Simulation summary

compound	symmetry	method	result
LiAlS2	I-42d	r²SCAN+rVV10	total magnetic moment per atom 0.00 μB/atom
cubic Cr₃GaC	Pm3̄m	DFT-r2SCAN	calculated VBM–CBM gap 0.00 eV